HfZrO4 (Pc), La on Zr's site next to W on Hf's site, polar orthorhombic phase, Hf and Zr in alternate (001) planes, charge 0, spin 1/2, about C1 symmetry by r²SCAN on HSE06 geometries -> total spin population on the Hf atoms 0.01 electrons, total spin population on the La atoms 0.00 electrons, total spin population on the O atoms 0.21 electrons, total spin population on the W atoms 0.73 electrons, total spin population on the Zr atoms 0.04 electrons
cleavage reaction N2H4(a) → 2 NH2(a) on the C2H5-covered Ru(10-15) facet (5.9 C2H5 per square nanometre), slab cell with a surface area of 1.35 nm² by rev-vdW-DF2 (remark: not checked against measurements; the layer has a lower arrangement that the search missed; the search may have missed a lower arrangement of the layer) -> ΔE_rxn (species adsorbed separately) -2.23 eV
layered hexagonal AlN alloyed with Y (8.33% of the cation sublattice), flat layers imposed, lattice-matched in plane to wurtzite (0001), biaxially strained by +1%, one SQS supercell (Al44Y4N48) by r2SCAN (remark: not checked against measurements) -> relative energy with respect to the wurtzite film 342.5 meV per formula unit
interface model of monoclinic HfO2(001) on a-SiO2, O atom (bonded to 1 Si at 1.59 Å and 1 Hf at 1.96 Å with an angle of 154°; 3.2 Å from the defect's centre; 1.5 Å into the amorphous SiO2 from the interface) at an O vacancy with added 2 H (charge 0; 1.2 Å into the monoclinic HfO2 from the interface) in a stack by r²SCAN ΔSCF on HSE06 geometries (remark: atoms' shifts narrowly missed their lab check; one small model of the interface; includes this model's interface dipole) -> O 1s core-level shift relative to the mean binding energy inside the defect-free monoclinic HfO2 0.08 eV
Ge-H cleavage, GeH(SiH3)2-H cluster for SiGe, HF2⁻ with NH4⁺, aqueous, 1 M pre-complexed etchant, +3 explicit H2O, direct reaction, no adduct formed by PBE0-D3(BJ)/SMD//B3LYP-D4 (remark: this method missed its lab check; ωB97M-V's barriers for Ge and SiGe are far above those from measured etch rates) -> Gibbs energy of activation at 25 °C taken as the largest increase from the reactants or any preceding minimum 132.1 kJ/mol, log₁₀(k_TST/s⁻¹) per bond (25 °C, [preassociated etchant] = 1 M) -10.4
hydroxylated α-cristobalite SiO2(101) (single silanols, 4.9 OH/nm²), band of the O-H stretch of OH bonded to Si (one mode per cell) at the reacting site before the step O-SiMe3* + Si2Cl6 → O-Si(SiCl3)Cl2* + SiMe3Cl (earlier: SiMe3(NMe2) binds at O-H and loses NMe2 as HNMe2; SiCl3 = trichlorosilyl), 1.6 nm² per periodic cell by r²SCAN+rVV10 (remark: not checked against measurements) -> IR band intensity per simulation cell (electric field along the surface normal) 31 km/mol
bare, unpassivated (10-10) AlN, N atom (in C9H17HfN2; bonded to 2 C and Hf, and to Al of the surface; one of 2 alike) of reacted HfCp(NMe2)3 (split into C9H17HfN2 (on Al and N) and C2H6N (on Al)), coverage = 0.59/nm2 by PBEsol ΔSCF on r²SCAN+rVV10 geometries (remark: its lab check passed, but had no case like this; other products may be lower) -> N 1s core-level binding energy (CLBE, from the surface's pre-adsorption vacuum level, aligned to one measured peak) 403.89 eV, N 1s binding energy shift relative to the substrate peak 2.54 eV
clean (0001) face of Al2O3 in the alpha phase, C atom (bonded to 3 H and N; one of 4 alike) of intact adsorbed SiH2(NMe2)2, coverage = 0.73/nm2 by HSE06 ΔSCF on r²SCAN+rVV10 geometries (remark: not checked against measurements; partly dissociated, with a bond stretched by over 18%; a bond of the surface opens) -> core-level C 1s binding-energy shift (relative to C bonded to 3 H and N in gaseous SiH2(NMe2)2) -0.51 eV